DFT results

compound, symmetry, system, theory, remark, result
monoclinic HfO2, P21/c, "(Zr_{Hf} + Va_{O}) complex, charge +1, spin 1/2, on the O site with 3 Hf at a mean 2.08 Å, about C1 symmetry, nucleus: O with 3 Hf at 2.04 to 2.17 Å, 3.73 Å from the atom with the most spin", r2SCAN on HSE06 geometries, in a test radical the isotropic part was over 25% off the all-electron value, "¹⁷O hyperfine coupling (A_xx + A_yy + A_zz)/3 -9.99 MHz; axial component of the ¹⁷O hyperfine tensor, (A∥ − A_iso)/2 -1.95 MHz"
alpha-Al2O3, R-3c, "(C_{O} + Si_{Al}) complex, charge +2, spin 1/2, about C1 symmetry, nucleus: O with 4 Al at 1.86 to 2.12 Å, 2.53 Å from the atom with the most spin", DD-PBE0 on HSE06 geometries, -, "¹⁷O hyperfine coupling (A_xx + A_yy + A_zz)/3 -24.1 MHz; axial component of the ¹⁷O hyperfine tensor, (A∥ − A_iso)/2 -8.79 MHz; nuclear quadrupole coupling constant of ¹⁷O 2.11 MHz; spin-up minus spin-down electron count in the atom's Voronoi cell 0.053 electrons"